DFT results

LAK + Boltzmann transport with a constant mean free path gives Nb2InC MAX phase (space group P63/mmc) (r2SCAN structure) (remark: not checked against measurements) a transverse Lorentz-force magnetoresistance Δρ/ρ (mean over three axes, B × MFP = 100 T nm) of 1.0 %, a transverse Lorentz-force magnetoresistance Δρ/ρ (mean over three axes, B × MFP = 1000 T nm) of 27 %, a relative resistivity change from orbital motion in a longitudinal magnetic field, averaged over three axes at Bℓ = 100 T nm of 0.53 % and a relative resistivity change from orbital motion in a longitudinal magnetic field, averaged over three axes at Bℓ = 1000 T nm of 13 %.